Ni4AuZn3 (Pmma)
functional: HISS
electronic density of states near the Fermi level (within about 0.4 eV): 0.288 states/eV per atom

La2O (P4/mmm), substitutional N impurity at the O site (N(O)), 1 in 8
functional: PBEsol
electronic density of states near the Fermi level (within about 0.4 eV): 0.879 states/eV per atom

Cu3AsS4 (P-43m), substitutional Fe impurity at the Cu site (Fe(Cu)), 1 in 12
functional: PBEsol
electronic density of states near the Fermi level (within about 0.4 eV): 0.387 states/eV per atom
spin polarization near the Fermi level: 3.75 %
total magnetic moment per cell: 3.53 μB
largest on-site spin moment: 2.663 μB

Pt2PdGe (C2/m)
functional: PBEsol
electronic density of states near the Fermi level (within about 0.4 eV): 0.319 states/eV per atom

Sr2CaGa2Ge2 (Immm)
functional: r2SCAN
electronic density of states near the Fermi level (within about 0.4 eV): 0.273 states/eV per atom

NiV2S4 (P-1)
functional: r²SCAN+SOC
electronic density of states near the Fermi level (within about 0.4 eV): 0.665 states/eV per atom

Y2RhAl8 (P4/mmm), Zn substituting for Al (site 3 of 3), 6.25% Zn
functional: HSE06
electronic density of states near the Fermi level (within about 0.4 eV): 0.257 states/eV per atom

NiSi2 (Fm-3m)
functional: HSEsol
electronic density of states near the Fermi level (within about 0.4 eV): 0.245 states/eV per atom

PtPd4InGe (P4/mmm), neutral Pd antisite on the Ge site (Pd(Ge)), 28-atom cell
functional: PBEsol
electronic density of states near the Fermi level (within about 0.4 eV): 0.686 states/eV per atom

BaPd3Ga4 (P4/mmm), substitutional Zn impurity at the Ga site (Zn(Ga)), 1 in 16
functional: r²SCAN+SOC
electronic density of states near the Fermi level (within about 0.4 eV): 0.420 states/eV per atom

V4GaC3 (P63/mmc), substitutional S impurity at the C site (S(C)) (site 1 of 2), 5.56% S
functional: r²SCAN+rVV10
electronic density of states near the Fermi level (within about 0.4 eV): 0.454 states/eV per atom

VCo3 (Pm-3m), substitutional Re impurity at the vanadium site (Re(V)), 1 in 8
functional: LDA
electronic density of states near the Fermi level (within about 0.4 eV): 0.985 states/eV per atom

NbNiSi (Pnma)
functional: HSE06
electronic density of states near the Fermi level (within about 0.4 eV): 0.415 states/eV per atom

BaLaAl2O6 (Fm-3m)
functional: r²SCAN+D3(BJ)-ATM
electronic density of states near the Fermi level (within about 0.4 eV): 0.623 states/eV per atom

kotulskite (PdTe) (P63/mmc), substitutional Mg impurity at the Pd site (Mg(Pd)), 1 in 16
functional: vdW-DF3-opt1
electronic density of states near the Fermi level (within about 0.4 eV): 0.519 states/eV per atom

Ca3Pt2Rh2Ge4 (C2/m), substitutional Sn impurity at the Ge site (Sn(Ge)) (3-fold site), 1 in 12
functional: AM05
electronic density of states near the Fermi level (within about 0.4 eV): 0.408 states/eV per atom

TaMo2ReSe8 (Pmm2)
functional: r2SCAN
remark: doubtful: the cells may be in different spin or electronic states, so their differences needn't come from the stated change
electronic density of states near the Fermi level (within about 0.4 eV): 0.401 states/eV per atom

VRu4Si3 (P4/mmm), neutral Si vacancy (site 1 of 3), 32-atom cell
functional: OFR2
electronic density of states near the Fermi level (within about 0.4 eV): 0.353 states/eV per atom
total magnetic moment per cell: 0.000 μB
largest on-site spin moment: 0.000 μB

YMn4Si2 (Cmmm), neutral Si-on-Mn antisite (6-fold site), 28-atom cell
functional: r2SCAN
remark: doubtful: the cells may be in different spin or electronic states, so their differences needn't come from the stated change
electronic density of states near the Fermi level (within about 0.4 eV): 0.575 states/eV per atom
total magnetic moment per cell: 10.16 μB

TiCu2 (Cmcm), (100) surface plane, 15.7 Å film
functional: PBEsol
electronic density of states near the Fermi level (within about 0.4 eV): 0.863 states/eV per atom

MgLa4N (P-1), substitutional O impurity at the N site (O(N)), 1 in 6
functional: HSE06
electronic density of states near the Fermi level (within about 0.4 eV): 0.820 states/eV per atom

LaY5Al4 (P4/mmm)
functional: HSE06
electronic density of states near the Fermi level (within about 0.4 eV): 0.540 states/eV per atom

V4MoWNi2 (Cmmm)
functional: PBEsol
electronic density of states near the Fermi level (within about 0.4 eV): 1.194 states/eV per atom
mixing enthalpy with respect to P4/mmm V2MoNi and P4/mmm V2WNi: 0.467 meV/atom

V15Rh (Pm-3m)
functional: PBEsol
electronic density of states near the Fermi level (within about 0.4 eV): 1.400 states/eV per atom